Simulation summary

Formula, Symmetry, Theory, Volume [Å³ per atom]
CaNi2Ge2, I4/mmm, PBEsol, 16.1